r2SCAN meta-GGA gives Ni₂TaAl [Fm-3m] a DOS at E_F of 0.51 per eV per atom.
r²SCAN+rVV10 gives BaSrPtGe [R3m] a DOS at E_F of 0.46 per eV per atom.
r2SCAN meta-GGA predicts that Ni5AlSi2 [Pbam] has a DOS at E_F of 0.48 per eV per atom.
r2SCAN meta-GGA predicts that RbNaCuF₆ [Ima2] has a DOS at E_F of 0.66 per eV per atom.
r2SCAN meta-GGA gives Au₅Ga₂Sb₂ [P-1] a DOS at E_F of 0.35 per eV per atom.
r2SCAN meta-GGA predicts that PtInSn [F-43m] has a DOS at E_F of 0.30 per eV per atom.
r2SCAN meta-GGA predicts that MgCuGa [Imma] has a DOS at E_F of 0.25 per eV per atom.
r2SCAN meta-GGA gives RuIr₂ [P-3m1] a DOS at E_F of 0.89 per eV per atom.
r2SCAN meta-GGA predicts that Y₂Ti₄Al₃N₃ [C2/c] has a DOS at E_F of 0.50 per eV per atom.
r2SCAN meta-GGA predicts that ZrCuAuAl [P63mc] has a DOS at E_F of 0.45 per eV per atom.
r²SCAN+rVV10 gives CaInSnBi [Pmmm] a DOS at E_F of 0.45 per eV per atom.
r²SCAN+rVV10 predicts that CaLa₄Y₃Se₈ [R-3m] has a DOS at E_F of 0.55 per eV per atom.
r2SCAN meta-GGA gives Sc₂MgRh₃ [P-3m1] a DOS at E_F of 0.26 per eV per atom.
r2SCAN meta-GGA predicts that Ti₃Ru₄Al [I4/mmm] has a DOS at E_F of 0.33 per eV per atom.
r2SCAN meta-GGA gives Sc₃TiFe₈ [R3m] a DOS at E_F of 0.25 per eV per atom.
r2SCAN meta-GGA predicts that Cu₁₃CrGe₃S₁₆ colusite has a DOS at E_F of 0.30 per eV per atom.
r²SCAN+rVV10 gives La6As3P2O [C2/m] a DOS at E_F of 0.20 per eV per atom.
r2SCAN meta-GGA predicts that RuAuZn2 [P4/mmm] has a DOS at E_F of 0.56 per eV per atom.
r2SCAN meta-GGA gives ScNi₃ [P6₃/mmc] a DOS at E_F of 0.80 per eV per atom.
r2SCAN meta-GGA gives Y₃CuGa₃ [C2/m] a DOS at E_F of 0.45 per eV per atom.
r2SCAN meta-GGA gives CaAg9Bi2 [R-3m] a DOS at E_F of 0.32 per eV per atom.
r2SCAN meta-GGA gives SrPdAuSi₂ [I-4m2] a DOS at E_F of 0.41 per eV per atom.
r2SCAN meta-GGA predicts that Sr3Pd3Au [C2/m] has a DOS at E_F of 0.31 per eV per atom.
r2SCAN meta-GGA predicts that La₄AgIn [P4/mmm] has a DOS at E_F of 0.78 per eV per atom.